Calculated properties

## In$_{2}$Al$_{3}$P$_{4}$As(11$\bar{2}$0) slab [R3m, #160], d$_{slab}$ = 8.0 Å
DFT (r2SCAN) results
IP: 5.76 eV

## Al$_{4}$TeSe$_{2}$S [P3m1, #156], neutral Se-site vacancy (site 1 of 2), 32-atom simulation cell, with respect to the elemental phases
PET-MAD-S 1.6+D3(BJ) (machine-learned potential) results
energy of formation: 3.94 eV

## KMgAs(100) slab [P4/nmm, #129], d$_{slab}$ = 6.9 Å
HSE06@PBE results
CBM depth below vacuum: 2.87 eV

## ordered ZrTe$_{1.5}$Se$_{0.5}$, ultrathin sheet
RPBE results
remark: doubtful: it includes the strain energy of another functional's geometry
ΔE$_{mix}$ vs. isostructural 2D ZrTe$_{2}$ and 2D ZrSe$_{2}$: 5.891 meV atom⁻¹